First-principles data

[LC-ωPBE-D3(BJ)/SMD//B3LYP-D4] cleavage of the Zn–O bond in the Zn(OH)(H2O)2–OSn(OH)3 cluster (a model of In, Ga, Zn or Sn oxide, e.g. IGZO or ITO) by aqueous HF2⁻, 3 further explicit waters, etchant at 1 mol/L, a path on which the metal first binds the new group (remark: this method missed its lab check; the metal has fewer neighbors than in many solids, so may react far more easily than its film; the metal may hold too few waters; ωB97M-V's barriers on metals are below measured ones; forms with a further bridge, which can be much lower, were left out): effective activation Gibbs energy at 25 °C (maximum rise above the lowest preceding minimum, reactants included) = 39.8 kJ mol⁻¹, log10(k_Eyring/s⁻¹) per bond at 25 °C with 1 mol/L etchant = 5.8
[ωB97M-V/SMD//B3LYP-D4] F⁻-mediated hydrolysis of the Si–O linkage in the SiO2 model compound Si(OSiH3)F2-OSiH3 under aqueous conditions, 3 further explicit waters, etchant at 1 mol/L, associative path (remark: this method missed its lab check): effective activation Gibbs energy at 25 °C (maximum rise above the lowest preceding minimum, reactants included) = 41.3 kJ mol⁻¹, log10(k_Eyring/s⁻¹) per bond at 25 °C with 1 mol/L etchant = 5.6, Eyring log(k2/M⁻¹ s⁻¹) per bond at 25 °C and infinite dilution = 5.6
[ωB97M-V/SMD//B3LYP-D4] HF2⁻ attack on a Si(OH)2F-OSi(OH)3 cluster representing SiO2 with Si–O bond rupture in aqueous medium, 3 further explicit waters, etchant at 1 mol/L, associative path (remark: this method missed its lab check): effective activation Gibbs energy at 25 °C (maximum rise above the lowest preceding minimum, reactants included) = 35.8 kJ mol⁻¹, log10(k_Eyring/s⁻¹) per bond at 25 °C with 1 mol/L etchant = 6.5, Eyring log(k2/M⁻¹ s⁻¹) per bond at 25 °C and infinite dilution = 7.2
[ωB97M-V/C-PCM//B3LYP-D4] wet chemical oxidation of the Si-Ge bond in SiGe (cluster model SiF3-GeH3) by HO2⁻ in water, 3 further explicit waters, etchant at 1 mol/L, an alternative to the lowest path found, multistep oxidation (remark: this method missed its lab check; rough, as a constrained structure stands in for a saddle; ωB97M-V's barriers for Ge and SiGe are far above those from measured etch rates): effective activation Gibbs energy at 25 °C (maximum rise above the lowest preceding minimum, reactants included) = 52.7 kJ mol⁻¹